Computed values

acetylacetone (enol) adsorbed on α-cristobalite SiO2(101) with 2.4 OSiMe3 and 2.4 OH per nm² (adsorbed without dissociation, 0.61/nm²) was studied in r2SCAN+rVV10 (remark: distant slab atoms move, so it may depend on the cell's size; one of several forms of this termination; at best metastable, as a reacted form is lower in r2SCAN+rVV10), where its shortest hydrogen bond donated by surface O-H groups, H···O distance equals 1.71 angstrom, its largest Δd(C-C) on adsorption equals -0.016 angstrom, its maximum adsorption-induced C–O bond length change equals 0.012 angstrom and its maximum adsorption-induced O–H bond length change equals -0.012 angstrom.